Simulation summary

With r2SCAN, we obtain for an In atom (bonded to 6 O; 4.00 Å from the defect) at an O vacancy holding one H (charge -1; as H on metal; the missing O was bonded to 1 In, 1 Ga and 2 Zn; nearest metals Zn at 1.7 Å, Ga at 2.0 Å, Zn at 2.3 Å, In at 2.5 Å and Zn at 3.2 Å) in reduced-density amorphous InGaZnO4 (ρ = 4.75 g cm⁻³) (remark: not checked against measurements; a learned potential made the glass; it may ionize in a larger cell; metals trap two of the electrons, and in HSE06 such forms are almost never as stable as charge +1; without the cell's charged background, about 0.2 eV higher per unit of positive charge; with the core hole its sign may differ) an In 1s BE shift (initial state only) vs. mean In BE of the defect-free film of 0.12 eV and an In 1s binding energy shift without final-state effects, relative to the same atom in the absence of the defect of -0.08 eV.